PtTeSe (space group P3m1) was studied in rev-vdW-DF2, where its formation energy from the elements equals -0.37 eV/atom. Within MACE-MPA-0 (machine-learned potential), C2SiN4 (space group Imma) (remark: doubtful: it relaxed to a cell whose proportions differ from the given one's by over 8%) is found to have a formation energy from the elements of 0.54 eV/atom. Within optB88-vdW, MoReS2Se2 (space group P-6m2) (-1% uniaxial strain along [1-100]) is found to have a density of states N(E) averaged over approximately EF ± 0.2 eV of 0.365 states/eV per atom. Within PBE+U, CaFeTaO5 (space group C2/c) is found to have a formation energy from the elements of -2.91 eV/atom.